First-principles data

PBEsol gives Si: silicon with 1 F and 1 Sn added, and 3 Si removed, in charge state −1, structure 1486ff an energy relative to the starting structure of -1.23 eV.